First-principles data

formula; symmetry; system; functional; ΔE_F* (HSE06+D4) [eV]
Ruddlesden-Popper Ba2ZrO4; #139; (001)-oriented surface; the study of adsorption in HSE06+D4 (starting from r2SCAN's structures); 0.743
LuInO3; #185; (11-20)-oriented surface; the study of adsorption in HSE06+D4 (starting from r2SCAN's structures); 0.862
Sc4In2O9; P-3c1; (01-12) surface; the study of adsorption in HSE06+D4 (starting from r2SCAN's structures); 1.08
SrCa5O6; #12; (131)-oriented surface; the study of adsorption in HSE06+D4 (starting from r2SCAN's structures); 0.953